r2SCAN+rVV10 gives pseudomorphic tungsten on silver (100) an epitaxial strain vs. relaxed bcc (100) of the film material (tension > 0) of -8.8 % and an epitaxial strain relative to fcc (100) at the same volume per atom (positive = tensile) of 2.4 %.
HSE gives W_Sn in rutile SnO2 (energetically preferred configuration in each charge state) (remark: the supercell may bias an open shell's anisotropy; not checked against measurements) a biaxial strain coefficient of the formation energy ((001) plane, tensile strain positive) in charge state +1, Fermi energy at the valence-band maximum of 94 meV/% and a ∂E_form/∂ε for [100] uniaxial loading with free lateral relaxation, tensile strain positive, charge +1, Fermi energy at the VBM of 20 meV/%.
transition-state theory on r2SCAN+rVV10 gives the etch step (*Si)3SiH + HF(g) → (*Si)2SiHF + *SiH (HF breaking the Si-Si back bond) on Si(111) with one H bonded to every outermost Si atom (cell area 1.15 nm²) (remark: this method missed its lab check on barriers) a log10 of the gas-surface reaction rate per open site in s⁻¹ at 1 Torr and 25 °C, gas phase as the initial state of -23.6, a log10 of the gas-surface reaction rate per open site in s⁻¹ at 1 Torr and 250 °C, gas phase as the initial state of -12.1, a log10 of the gas-surface reaction rate per open site in s⁻¹ at 1 Torr and 600 °C, gas phase as the initial state of -5.8 and a base-10 logarithm of the forward rate constant in s⁻¹ at 25 °C, with the adsorbed state as the initial state of -16.8.
r2SCAN + SOC + Boltzmann transport with a constant relaxation time gives intermetallic La5Ni6In11 (Cmmm, #65) (crystal structure from r2SCAN, cell edges c, a, b in order of increasing length) (remark: the same calculation in r2SCAN missed its lab check on Hall coefficients for a constant mean free path; so anisotropic that a polycrystal's value can lie far from the mean) a low-field ordinary Hall constant at 295 K for a field applied along the a direction (positive if hole-like) of -1.23 ×10⁻¹⁰ m³/C, a low-field Hall coefficient R_0 for H ∥ b at T = 295 K of 14.8 ×10⁻¹⁰ m³/C, a low-field ordinary Hall coefficient R_H at 295 K for B ∥ c of -3.73 ×10⁻¹⁰ m³/C and a directional mean of the ordinary Hall coefficient for ω_cτ ≪ 1 at 295 K (R_H < 0 for electrons) of 3.30 ×10⁻¹⁰ m³/C.
rev-vdW-DF2 gives atomic Ni adsorbed on Al/Ni-terminated NiAl(110) precovered with 2.4 Ni(Cp) per nm² (1.64 nm² cell) a net Bader charge of the adsorbate of -0.39 e, a work function change upon adsorption, ΔΦ of -0.07 eV and a highest harmonic vibrational frequency of the adsorbate of 223 cm^-1.
r²SCAN predicts that a Zn atom (bonded to 4 O; 3.58 Å from the defect) at an O vacancy holding two H (charge +2; as one H on metal and a hydroxyl; the missing O was bonded to 2 Ga and 1 Zn; nearest metals Ga at 1.8 Å, Ga at 1.9 Å, Zn at 2.5 Å, Zn at 3.9 Å and Ga at 3.9 Å) in InGaZnO4 with an amorphous structure (remark: such values missed their lab check; a learned potential made the glass) has a C_Q (e²qQ/h) of ⁶⁷Zn of -27.0 MHz and a η (EFG) of 0.74.
r2SCAN+rVV10//rev-vdW-DF2 gives the reaction dmbd* → CH3C(CH)C(CH2)CH3* + H* on Ru/Si-terminated CsCl-type RuSi(110) (dmbd: 2,3-dimethylbutadiene) (remark: the same calculation in rev-vdW-DF2 missed its lab check) a forward activation barrier from the adsorbed reactant of 1.27 eV and a transition-state energy referenced to the vapor-phase reactant of -0.36 eV.
r²SCAN predicts that Os on Hf's site in monoclinic HfO2 (P21/c) (in its lowest form at each charge) (remark: the supercell may bias an open shell's anisotropy; not checked against measurements) has a minimum eigenvalue of the elastic dipole tensor P(q = -1), electron chemical potential at the VBM (positive for a defect that expands the host) of -4.7 eV, an intermediate principal value of the elastic dipole tensor (positive = expansive) for charge state -1, Fermi level at the VBM of 1.3 eV and a highest elastic dipole principal value for the defect with charge -1, Fermi level at the top of the valence band (expansion positive) of 5.1 eV.
scalar-relativistic ωB97M-V predicts that an isolated Ge⁰–As⁰ atom pair (lowest-energy state found, with respect to the isolated atoms) (remark: not checked against measurements) has an interaction energy at a separation of 0.25 Å of 10705.6 eV, an interaction energy at a separation of 0.3 Å of 7013.7 eV, an interaction energy at a separation of 0.35 Å of 4633.5 eV, an interaction energy at a separation of 0.4 Å of 3202.9 eV, an interaction energy at a separation of 0.45 Å of 2301.7 eV and an interaction energy at a separation of 0.5 Å of 1675.9 eV.
r2SCAN-D4//ωB97X-D3(BJ) predicts that the gas-phase dissociation ZrCl2(OEt) → ZrCl(OEt) + Cl (remark: not checked against measurements; a ground state's spin is unsure) has a D_0 of 5.40 eV.
ωB97M-V//ωB97X-D3(BJ) predicts that the gas-phase bond fission of FeCl2(CO)2 yielding FeCl(CO)2 + Cl (remark: not checked against measurements; a ground state's spin is unsure) has a D_0 of 3.48 eV.
rev-vdW-DF2 on r2SCAN+rVV10 geometries predicts that the reaction Si-N + NH3 → Si-NH2 + H-N of one molecule with one Si-N bond in SiN:H (amorphous, H content 20 at.%, model Si44N62H26) (at one 1.79 Å bond picked for a low transition state and for a low product, with the attacked Si bonded to 1 H and 3 N, and the leaving N to 1 H and 2 Si at angles of 109° and 136° to the bond) (remark: not checked against measurements; the glass is a bond-switching model; includes a lasting rearrangement of the glass) has a relative energy ΔE of the reactant complex (free gas + empty glass = 0) of -0.42 eV.
r2SCAN+rVV10 gives monoclinic (P21/c) HfO2 with Pb on 3.12% of the cation sites and compensating vacancies on 1.56% of the O sites (stress-free, one quasi-random Hf31PbO63 cell) an effective coordination number around Pb of 5.3, a mean interatomic distance from Pb to its bonded neighbors of 2.389 Å, an effective coordination number around Hf of 6.7, a mean interatomic distance from Hf to its bonded neighbors of 2.124 Å, an effective coordination number around O of 3.4 and a mean interatomic distance from O to its bonded neighbors of 2.127 Å.
GGA-PBEsol predicts that a twin boundary parallel to (-301) in β-phase Ga2O3 (remark: not checked against measurements) has a GB energy of 0.980 J/m^2.
PBE0-D3(BJ) on r2SCAN+rVV10 geometries gives one Ar atom in amorphous-phase HfSiO4 (deepest energy well in a single cell, centered 3.23 Å from the closest atom of the undisturbed matrix, with a closest contact of 3.27 Å between Ar and O) (remark: not checked against measurements; a learned potential made the glass) an insertion energy (from the gas phase, negative when bound) of -0.30 eV.
r²SCAN predicts that an O atom (bonded to 4 Zn; 3.58 Å from the defect) at interstitial H (charge -1; as a hydroxyl; nearest metals Ga at 2.4 Å, Zn at 2.5 Å, Zn at 2.6 Å, Zn at 2.7 Å and Ga at 2.9 Å) in In-Ga-Zn oxide (amorphous, 1:3:6 metal atomic ratio) (remark: not checked against measurements; a learned potential made the glass; metals trap two of the electrons, and in HSE06 such forms are almost never as stable as charge +1; includes a lasting rearrangement of the glass; without the cell's charged background, about 0.2 eV higher per unit of positive charge; with the core hole its sign may differ) has an initial-state contribution to the O 1s binding energy shift from the average over O atoms in the defect-free film of 0.06 eV and an O 1s binding energy shift in the initial-state approximation, relative to the same atom without the defect of -0.10 eV.
r2SCAN+rVV10 gives tricarbonyl(cycloheptatriene)molybdenum adsorbed on a full inhibitor layer of 3-hexyne (bound by hexyne → C6H9* + ½ H2; 3.4 per nm²) on clean tungsten (110) surface (supercell area of 1.48 nm²) (remark: not checked against measurements) a molecular E_ads, negative for exothermic adsorption of -0.63 eV.
r²SCAN predicts that an extra N atom in amorphous WSi2 (in one cell, at the most stable site, with nearby atoms Si 1.72, Si 1.74, Si 1.76 Å away) (remark: a learned potential made the glass) has a lowest of the three normal-mode frequencies of nitrogen in a rigid host of 326 cm^-1, a ν_2 of N (fixed host, ν_1 ≤ ν_2 ≤ ν_3) of 757 cm^-1 and a highest of the three local vibrational mode (LVM) frequencies of N in the frozen host of 803 cm^-1.
r²SCAN gives an Hf atom inserted into amorphous Ta2N (relaxation started from the biggest holes in the network, averaged over sites) (remark: a learned potential made the glass) a q_Bader(Hf) at the energy minimum of 1.43 e, a volume of the Bader basin of Hf at its resting site of 13.5 Å3, a local moment on the Hf atom at its resting site of 0.0 Bohr magnetons and a nearest-neighbour distance from Hf at its equilibrium position of 2.18 Å.
harmonic transition-state theory on RPBE//rev-vdW-DF2 gives CCO* → C2* + O* on Mo(110) precovered with 10.7 O/nm² (A = 1.12 nm²) (remark: the layer rearranges into a higher form than its reference, and a lower one may exist; the layer has a lower arrangement that the search missed; the barrier may be too high, as the path starts above the reactants' lowest state) a log10 k_b (s⁻¹ per site, unit coverages) at 300 °C of -6.3.
rev-vdW-DF2 predicts that the CHCHCHCHCHC adsorbate on (021)-oriented C49 TiSi2 terminated by its Si plane (lattice constants a < c < b) has a d(C_ads–Si_surf), shortest of 1.85 Å, a d(C_ads–Ti_surf), shortest of 2.40 Å and a largest C-C bond length inside the adsorbate of 1.52 Å.
HSE06 on r2SCAN geometries predicts that an O atom (bonded to 1 In, 1 Ga and 1 Zn; 3.36 Å from the defect) at an O vacancy (charge +2; the missing O was bonded to 3 In; nearest metals In at 2.2 Å, In at 2.5 Å, Ga at 2.7 Å, Zn at 2.7 Å and Zn at 2.8 Å) in In-Ga-Zn oxide (amorphous, 2:1:1 metal atomic ratio) (remark: such values missed their lab check; a learned potential made the glass; includes a lasting rearrangement of the glass) has a NQCC C_Q for ¹⁷O of 6.13 MHz.
LDA gives perovskite (SrTiO3)_8 containing 4 substitutional Ca at Sr positions (1 SQS, SG Pmm2, stress = 0, pseudocubic a ≤ b ≤ c) (remark: the same calculation in PBEsol on the r2SCAN+rVV10 structure missed its lab check) a clamped-ion permittivity ε_∞,a of 6.14, an ε^∞_bb of 6.11 and a c-axis electronic dielectric constant of 5.67.
rev-vdW-DF2 gives the decomposition of chemisorbed or physisorbed CH3C(O)CHC(CH2)O to surface-bound CH3C(O)CHCCH2 and O on Al/Ir-terminated IrAl(110) (remark: not checked against measurements) a ΔE_rxn (species adsorbed separately) of 0.03 eV.